According to DFT-HSE06, the (11-20) face of CoCu (space group R-3m) (5.0 Å thin film) has a workfunction of 4.3 eV.
According to DFT-r2SCAN, the (110) face of Sr3Zn2Sn4 (space group C2/m) (8.7 Å thin film) has a workfunction of 3.2 eV.
According to AM05, the (100) face of CaMgGa3 (space group I-4m2) (8.5 Å thin film) has a workfunction of 3.2 eV.
At the sX-LDA level, the (11-20) surface of Au3ZnSn3 (space group R-3) (7.9 Å film) shows a workfunction of 4.4 eV.
According to DFT (LDA), the (11-20) face of Mg8Ag6Sn (space group R-3) (8.0 Å thin film) has a workfunction of 4.2 eV.
According to SOGGA, the (11-20) face of BaSrPtSi (space group R3m) (10.7 Å thin film) has a workfunction of 2.6 eV.
According to DFT-PBEsol, the (110) surface of Sr2InSn (space group Fm-3m) (5.6 Å film) has a workfunction of 2.8 eV.
At the AM05 level, the (010) face of SrMgAgAl2 (space group Imm2) (4.5 Å thin film) shows a workfunction of 2.4 eV.